Relaxed structures from a DFT study of As on Ga's site at the P core of the perfect 60° dislocation in GaP (F-43m)

They can include metastable forms and reference structures, such as a clean host or a free molecule. Learned potentials proposed many of the starting structures, and made any amorphous part.

Carriers that the clean core traps (288 Ga and 288 P atoms, charge -2), relaxed in r2SCAN:
576
Lattice="18.2202 -18.9769 -0.8794 21.7806 18.9769 0.4988 0 0 15.4207" pbc="T T T"
P 23.838 -0.405 -0.219
P 22.12 -3.56 0.005
Ga 17.617 -2.767 -0.011
Ga 24.338 -2.744 0.008
P 20.064 -6.72 0.147
Ga 22.283 -5.927 0.128
P 15.468 -3.607 0.071
P 19.856 -16.204 0.188
Ga 15.492 -15.424 0.24
Ga 22.142 -15.408 0.19
P 22.298 -13.034 0.218
Ga 17.858 -12.251 0.244
Ga 24.571 -12.271 0.237
P 17.902 -9.889 0.247
P 24.622 -9.875 0.215
Ga 20.117 -9.086 0.205
P 26.881 -6.639 0.191
Ga 15.631 -5.955 0.205
P 29.179 -3.28 0.163
P 15.645 -13.062 0.302
Ga 26.877 -9.059 0.254
Ga 29.138 -5.733 0.254
P 10.663 -0.659 0.267
Ga 13.518 -9.127 0.361
P 13.466 -6.797 0.362
Ga 11.186 -2.929 0.387
Ga 31.647 -2.617 0.446
P 11.323 -9.905 0.484
Ga 9.105 -6.133 0.591
P 38.918 -0.419 0.62
P 32.299 -0.312 0.646
Ga 34.59 0.403 0.625
P 6.882 -6.783 0.697
P 9.097 -3.843 0.708
Ga 4.985 -2.745 0.844
P 35.058 2.748 0.796
Ga 33.106 6.754 0.925
P 5.527 -0.426 1.035
Ga 7.872 0.302 1.046
Ga 1.187 0.425 1.004
Ga 30.881 3.792 0.968
P 30.883 6.097 1.032
P 8.49 2.635 1.109
Ga 28.664 9.878 1.131
P 28.718 3.032 1.189
Ga 10.911 3.324 1.234
P 10.88 5.78 1.214
Ga 26.489 6.822 1.231
P 13.132 9.09 1.235
P 26.453 9.146 1.235
P 24.332 5.947 1.321
Ga 13.125 6.666 1.286
P 19.874 9.079 1.334
Ga 15.39 9.88 1.303
Ga 22.091 9.885 1.313
P 22.147 12.248 1.337
P 15.455 12.269 1.303
Ga 17.726 13.036 1.346
Ga 24.361 13.074 1.303
P 15.62 2.73 1.416
Ga 17.838 3.543 1.446
Ga 24.473 3.59 1.382
P 17.693 5.915 1.364
Ga 19.912 6.711 1.364
P 17.929 15.402 1.397
P 24.537 15.43 1.375
Ga 20.211 16.216 1.412
P 13.861 -0.511 1.499
P 22.313 2.754 1.465
Ga 16.01 0.37 1.598
P 20.519 -0.42 1.684
P 27.156 -0.333 1.7
Ga 22.691 0.404 1.671
Ga 29.112 0.821 1.76
P 18.756 -3.571 1.938
Ga 20.945 -2.766 1.904
P 25.575 -3.503 1.979
Ga 14.346 -2.811 1.98
Ga 27.836 -2.626 2.017
Ga 18.783 -15.405 2.123
Ga 21.189 -12.242 2.146
P 21.241 -9.871 2.135
Ga 23.482 -9.082 2.133
P 16.741 -6.744 2.133
P 23.447 -6.703 2.071
Ga 18.932 -5.931 2.067
Ga 25.684 -5.882 2.095
P 16.541 -16.23 2.154
P 18.949 -13.04 2.165
Ga 14.583 -12.251 2.244
P 27.997 -9.908 2.2
Ga 16.801 -9.097 2.179
P 30.268 -6.607 2.212
P 14.607 -9.908 2.273
Ga 12.369 -6.035 2.306
Ga 32.56 -5.879 2.344
P 12.256 -3.714 2.292
Ga 10.222 -9.165 2.435
P 32.728 -3.499 2.383
Ga 35.074 -2.751 2.449
P 10.2 -6.858 2.491
P 35.615 -0.422 2.546
Ga 5.843 -5.966 2.649
Ga 37.883 0.4 2.554
Ga 31.34 0.65 2.615
P 5.934 -3.627 2.746
Ga 8.145 -2.97 2.675
Ga 34.073 3.618 2.746
P 34.164 5.955 2.831
P 2.221 -0.393 2.927
P 31.875 2.935 2.862
P 8.765 -0.702 2.998
Ga 4.508 0.416 2.96
P 5.013 2.756 2.995
Ga 7.364 3.48 3.031
Ga 29.789 6.828 2.985
P 29.769 9.141 3.036
Ga 27.654 3.777 3.13
P 7.465 5.878 3.051
P 27.587 6.093 3.146
Ga 9.75 6.636 3.121
Ga 12.009 9.939 3.142
P 12.171 2.614 3.2
P 14.302 5.89 3.236
P 16.519 9.079 3.24
P 23.183 9.092 3.235
Ga 25.374 9.922 3.176
P 25.41 12.263 3.216
Ga 12.619 0.243 3.317
P 25.574 2.8 3.315
Ga 14.408 3.498 3.304
P 21.035 5.922 3.297
Ga 16.542 6.698 3.278
Ga 23.23 6.734 3.251
Ga 18.76 9.868 3.261
P 18.827 12.238 3.272
Ga 21.067 13.044 3.273
P 21.268 15.407 3.331
Ga 23.512 16.246 3.317
P 18.999 2.75 3.398
Ga 21.191 3.559 3.378
P 17.188 -0.425 3.572
P 23.838 -0.405 3.637
Ga 19.364 0.394 3.574
Ga 25.991 0.464 3.583
Ga 17.617 -2.767 3.844
P 15.467 -3.607 3.926
P 22.12 -3.561 3.861
Ga 24.338 -2.744 3.863
P 19.856 -16.204 4.043
Ga 22.142 -15.408 4.045
P 20.064 -6.72 4.002
P 26.881 -6.639 4.047
Ga 22.283 -5.927 3.983
P 29.179 -3.28 4.019
Ga 15.492 -15.424 4.095
P 22.298 -13.034 4.073
Ga 17.858 -12.251 4.1
Ga 24.571 -12.271 4.092
P 17.902 -9.889 4.102
P 24.622 -9.875 4.071
Ga 20.117 -9.086 4.06
Ga 26.877 -9.059 4.109
Ga 15.631 -5.956 4.06
Ga 29.138 -5.733 4.11
P 10.663 -0.659 4.121
P 15.645 -13.062 4.157
Ga 13.518 -9.127 4.216
P 13.466 -6.797 4.218
Ga 11.186 -2.929 4.242
P 11.323 -9.905 4.339
Ga 31.647 -2.617 4.301
Ga 9.105 -6.133 4.446
P 38.918 -0.418 4.475
P 32.3 -0.313 4.502
Ga 34.59 0.403 4.48
P 6.882 -6.783 4.552
P 9.097 -3.843 4.563
Ga 4.985 -2.745 4.699
P 35.058 2.748 4.652
Ga 30.881 3.792 4.824
Ga 33.106 6.754 4.78
P 5.528 -0.426 4.89
Ga 7.873 0.301 4.901
Ga 1.187 0.425 4.859
P 30.883 6.096 4.887
P 8.49 2.635 4.963
P 28.717 3.032 5.045
Ga 28.664 9.878 4.986
Ga 10.911 3.324 5.089
P 10.88 5.78 5.069
Ga 13.125 6.666 5.141
Ga 26.489 6.823 5.086
P 13.132 9.09 5.09
P 26.452 9.147 5.09
Ga 24.473 3.59 5.237
P 17.693 5.915 5.22
P 24.332 5.947 5.176
Ga 19.912 6.711 5.219
P 19.874 9.079 5.189
Ga 15.39 9.88 5.158
Ga 22.091 9.885 5.168
P 22.147 12.248 5.192
P 15.455 12.269 5.158
Ga 17.726 13.036 5.202
Ga 24.361 13.074 5.158
P 24.537 15.43 5.23
P 15.62 2.73 5.271
P 22.313 2.754 5.32
Ga 17.838 3.543 5.301
P 17.929 15.402 5.253
Ga 20.211 16.216 5.267
P 13.861 -0.511 5.355
P 20.519 -0.42 5.539
Ga 16.01 0.371 5.453
Ga 22.69 0.404 5.526
P 27.156 -0.333 5.556
Ga 29.112 0.821 5.622
P 18.756 -3.571 5.793
P 25.575 -3.503 5.834
Ga 14.346 -2.811 5.835
Ga 20.945 -2.766 5.759
P 23.447 -6.703 5.926
Ga 18.932 -5.931 5.922
Ga 27.836 -2.626 5.873
P 16.541 -16.23 6.01
Ga 18.783 -15.405 5.979
P 18.949 -13.04 6.02
Ga 21.189 -12.242 6.001
P 21.24 -9.871 5.99
Ga 16.801 -9.097 6.034
Ga 23.482 -9.082 5.988
P 16.741 -6.744 5.988
Ga 25.684 -5.882 5.951
Ga 14.583 -12.251 6.099
P 14.607 -9.908 6.129
P 27.997 -9.908 6.055
P 30.268 -6.607 6.067
P 12.256 -3.714 6.148
Ga 12.369 -6.035 6.162
Ga 32.56 -5.879 6.199
P 32.728 -3.5 6.238
Ga 10.222 -9.165 6.29
P 10.2 -6.857 6.347
Ga 35.074 -2.751 6.304
P 35.615 -0.422 6.401
Ga 37.883 0.4 6.409
Ga 5.843 -5.966 6.504
Ga 8.145 -2.97 6.531
Ga 31.341 0.649 6.472
P 5.934 -3.627 6.601
Ga 34.073 3.618 6.601
P 31.875 2.935 6.717
P 34.164 5.954 6.686
P 2.221 -0.393 6.782
Ga 4.508 0.416 6.815
Ga 29.789 6.828 6.84
P 8.765 -0.702 6.854
P 5.013 2.756 6.85
Ga 7.364 3.48 6.886
P 7.466 5.878 6.906
P 29.768 9.142 6.892
Ga 27.654 3.779 6.985
P 27.587 6.094 7.001
Ga 9.75 6.636 6.976
Ga 12.009 9.939 6.997
Ga 25.374 9.922 7.031
P 12.171 2.614 7.055
P 14.301 5.89 7.091
Ga 16.542 6.698 7.133
Ga 23.23 6.734 7.107
P 16.519 9.079 7.095
P 23.183 9.092 7.09
Ga 18.76 9.868 7.116
P 18.827 12.238 7.128
P 25.41 12.263 7.071
Ga 21.067 13.044 7.128
Ga 12.62 0.242 7.173
P 25.574 2.799 7.17
Ga 14.408 3.498 7.159
Ga 21.191 3.559 7.233
P 21.035 5.922 7.152
P 21.268 15.407 7.186
Ga 23.513 16.246 7.172
P 18.999 2.75 7.253
P 17.188 -0.425 7.427
Ga 19.364 0.394 7.429
Ga 25.989 0.463 7.438
P 23.837 -0.406 7.492
P 22.12 -3.561 7.716
Ga 17.617 -2.767 7.699
Ga 24.338 -2.744 7.719
Ga 22.283 -5.927 7.839
P 15.467 -3.607 7.781
P 19.856 -16.204 7.898
Ga 22.142 -15.408 7.9
P 22.298 -13.034 7.928
Ga 24.571 -12.271 7.947
P 24.622 -9.875 7.926
Ga 20.117 -9.086 7.915
P 20.064 -6.72 7.857
P 26.881 -6.639 7.902
Ga 15.631 -5.955 7.915
P 29.179 -3.28 7.874
Ga 15.492 -15.424 7.951
P 15.645 -13.062 8.012
Ga 17.858 -12.251 7.955
P 17.902 -9.889 7.957
Ga 26.877 -9.059 7.964
Ga 29.138 -5.733 7.965
P 10.663 -0.659 7.977
Ga 13.518 -9.127 8.071
P 13.466 -6.797 8.073
Ga 11.186 -2.929 8.097
P 11.323 -9.905 8.195
Ga 31.647 -2.617 8.157
Ga 9.105 -6.133 8.301
P 38.918 -0.419 8.33
Ga 34.591 0.403 8.336
P 6.882 -6.783 8.408
P 9.097 -3.843 8.419
P 32.302 -0.313 8.358
P 35.059 2.748 8.507
Ga 4.985 -2.745 8.554
Ga 33.106 6.754 8.635
P 5.527 -0.426 8.745
Ga 1.187 0.425 8.714
Ga 30.881 3.793 8.679
P 30.883 6.097 8.742
Ga 7.872 0.301 8.756
P 8.49 2.635 8.819
Ga 28.664 9.878 8.842
P 28.717 3.033 8.899
Ga 10.911 3.324 8.944
P 10.88 5.78 8.925
Ga 26.488 6.823 8.941
P 13.132 9.09 8.945
P 26.452 9.147 8.946
P 24.332 5.947 9.032
Ga 13.125 6.666 8.996
P 19.874 9.079 9.044
Ga 15.39 9.88 9.013
Ga 22.091 9.885 9.024
P 22.147 12.248 9.047
P 15.455 12.269 9.013
Ga 24.361 13.074 9.013
P 15.62 2.73 9.126
Ga 24.473 3.59 9.092
P 17.693 5.915 9.075
Ga 19.912 6.711 9.075
Ga 17.726 13.036 9.057
P 17.929 15.402 9.108
P 24.537 15.43 9.086
Ga 20.211 16.216 9.122
P 13.862 -0.511 9.21
P 22.313 2.754 9.176
Ga 17.838 3.543 9.156
Ga 16.01 0.371 9.308
P 20.518 -0.42 9.395
P 27.155 -0.333 9.41
Ga 22.69 0.404 9.382
Ga 29.114 0.819 9.456
P 18.756 -3.571 9.648
Ga 20.945 -2.766 9.615
P 25.575 -3.503 9.689
Ga 14.346 -2.811 9.69
Ga 27.836 -2.625 9.728
Ga 18.783 -15.405 9.834
P 21.241 -9.871 9.845
Ga 23.482 -9.082 9.843
P 16.741 -6.744 9.843
P 23.447 -6.703 9.782
Ga 18.932 -5.931 9.777
Ga 25.684 -5.882 9.806
P 16.541 -16.23 9.865
P 18.949 -13.04 9.875
Ga 21.189 -12.242 9.857
P 27.997 -9.908 9.91
Ga 16.801 -9.097 9.89
P 30.268 -6.607 9.922
Ga 14.583 -12.251 9.954
P 14.607 -9.908 9.984
Ga 12.369 -6.035 10.017
P 12.256 -3.715 10.003
Ga 10.222 -9.165 10.145
Ga 32.56 -5.879 10.054
P 32.728 -3.5 10.094
P 10.2 -6.857 10.202
Ga 35.074 -2.751 10.159
P 35.616 -0.422 10.257
Ga 37.883 0.4 10.265
Ga 31.337 0.649 10.325
Ga 5.843 -5.966 10.359
Ga 8.145 -2.969 10.386
P 5.934 -3.627 10.457
Ga 34.073 3.617 10.456
P 34.163 5.954 10.541
P 2.221 -0.393 10.637
P 31.874 2.934 10.572
P 8.765 -0.702 10.709
Ga 4.508 0.416 10.67
P 5.013 2.756 10.705
Ga 7.364 3.48 10.741
Ga 29.789 6.829 10.695
P 29.768 9.142 10.747
Ga 27.654 3.779 10.84
P 7.466 5.878 10.762
Ga 9.75 6.636 10.832
P 12.171 2.614 10.91
P 14.302 5.89 10.947
P 27.587 6.094 10.856
P 23.183 9.092 10.945
Ga 12.009 9.939 10.853
Ga 25.374 9.923 10.886
P 25.41 12.263 10.926
Ga 12.62 0.243 11.028
P 25.574 2.8 11.026
Ga 14.408 3.498 11.014
P 21.035 5.922 11.008
Ga 16.542 6.698 10.989
Ga 23.23 6.734 10.962
P 16.519 9.079 10.95
Ga 18.76 9.868 10.971
P 18.827 12.238 10.983
Ga 21.067 13.044 10.983
P 21.268 15.407 11.041
Ga 23.512 16.246 11.027
P 18.999 2.75 11.108
Ga 21.191 3.559 11.088
P 17.188 -0.425 11.282
P 23.837 -0.405 11.347
Ga 19.364 0.394 11.284
Ga 25.99 0.464 11.292
P 15.468 -3.607 11.636
P 22.12 -3.561 11.571
Ga 17.617 -2.767 11.554
Ga 24.338 -2.744 11.574
P 20.064 -6.72 11.713
Ga 22.283 -5.927 11.694
P 29.179 -3.28 11.729
P 19.856 -16.204 11.754
Ga 15.492 -15.424 11.806
Ga 22.142 -15.408 11.755
P 22.298 -13.034 11.784
Ga 17.858 -12.251 11.81
Ga 24.571 -12.271 11.802
P 17.902 -9.889 11.812
P 24.622 -9.875 11.781
Ga 20.117 -9.086 11.77
Ga 26.877 -9.059 11.819
P 26.881 -6.639 11.757
Ga 15.631 -5.955 11.77
Ga 29.138 -5.733 11.82
P 10.663 -0.659 11.832
P 15.645 -13.062 11.867
Ga 13.518 -9.127 11.926
P 13.466 -6.797 11.928
P 11.323 -9.905 12.05
Ga 11.186 -2.929 11.952
Ga 31.647 -2.617 12.012
Ga 9.105 -6.133 12.156
P 38.918 -0.419 12.186
P 32.3 -0.313 12.211
Ga 34.59 0.403 12.19
P 6.882 -6.783 12.263
P 9.097 -3.843 12.274
Ga 4.985 -2.745 12.409
P 35.058 2.748 12.362
Ga 30.881 3.793 12.533
Ga 33.106 6.754 12.49
P 5.528 -0.426 12.601
Ga 7.873 0.301 12.611
Ga 1.187 0.425 12.569
P 30.883 6.097 12.597
P 8.49 2.635 12.674
Ga 28.664 9.878 12.697
P 28.717 3.033 12.754
Ga 10.911 3.324 12.799
P 10.88 5.78 12.78
Ga 26.489 6.823 12.797
P 13.132 9.09 12.8
P 26.452 9.147 12.801
Ga 24.473 3.59 12.947
P 17.693 5.915 12.93
P 24.332 5.947 12.887
Ga 13.125 6.666 12.851
Ga 19.912 6.711 12.93
P 19.874 9.079 12.9
Ga 15.39 9.88 12.869
Ga 22.091 9.885 12.879
P 22.147 12.248 12.902
P 15.455 12.269 12.868
Ga 17.726 13.036 12.912
Ga 24.361 13.074 12.868
P 24.537 15.43 12.941
P 15.62 2.73 12.981
P 22.313 2.754 13.031
Ga 17.838 3.543 13.012
P 17.929 15.402 12.963
Ga 20.211 16.216 12.978
P 13.861 -0.511 13.065
Ga 16.01 0.37 13.164
Ga 22.69 0.404 13.237
P 20.519 -0.42 13.25
P 27.156 -0.332 13.265
Ga 29.114 0.82 13.312
P 18.756 -3.571 13.504
P 25.575 -3.503 13.544
Ga 14.346 -2.811 13.546
Ga 20.945 -2.766 13.47
P 23.447 -6.703 13.637
Ga 18.932 -5.931 13.632
Ga 27.836 -2.626 13.583
P 16.541 -16.23 13.72
Ga 18.783 -15.405 13.689
P 18.949 -13.04 13.73
Ga 21.189 -12.242 13.712
P 21.241 -9.871 13.7
Ga 16.801 -9.097 13.745
Ga 23.482 -9.082 13.699
P 16.742 -6.744 13.698
Ga 25.684 -5.882 13.661
Ga 14.583 -12.251 13.809
P 14.607 -9.908 13.839
P 27.997 -9.908 13.765
P 30.268 -6.607 13.777
Ga 12.369 -6.035 13.872
Ga 32.56 -5.879 13.909
P 12.256 -3.715 13.858
P 32.728 -3.499 13.949
Ga 10.222 -9.165 14
Ga 35.074 -2.751 14.014
P 10.2 -6.858 14.057
P 35.615 -0.422 14.112
Ga 37.883 0.4 14.12
Ga 5.843 -5.966 14.214
Ga 8.145 -2.97 14.241
Ga 31.338 0.649 14.179
P 5.933 -3.627 14.312
Ga 34.073 3.617 14.311
P 31.875 2.935 14.427
P 34.163 5.954 14.396
P 2.221 -0.393 14.492
Ga 4.508 0.416 14.526
P 8.764 -0.703 14.565
P 5.013 2.756 14.56
Ga 7.364 3.48 14.596
P 7.466 5.878 14.617
Ga 29.789 6.828 14.55
P 29.768 9.142 14.602
Ga 27.654 3.778 14.695
P 27.587 6.093 14.711
Ga 9.75 6.637 14.687
Ga 12.009 9.939 14.708
Ga 25.374 9.922 14.742
P 12.171 2.614 14.765
P 14.302 5.89 14.802
Ga 16.542 6.698 14.844
Ga 23.23 6.734 14.817
P 16.519 9.079 14.805
P 23.183 9.092 14.8
Ga 18.76 9.868 14.826
P 18.827 12.238 14.838
P 25.41 12.263 14.781
Ga 21.067 13.044 14.838
Ga 12.62 0.243 14.883
P 25.574 2.8 14.881
Ga 14.408 3.498 14.869
Ga 21.191 3.559 14.943
P 21.035 5.922 14.863
P 21.268 15.407 14.897
Ga 23.512 16.246 14.882
P 18.999 2.75 14.963
P 17.188 -0.425 15.138
Ga 19.364 0.394 15.14
Ga 25.991 0.464 15.147
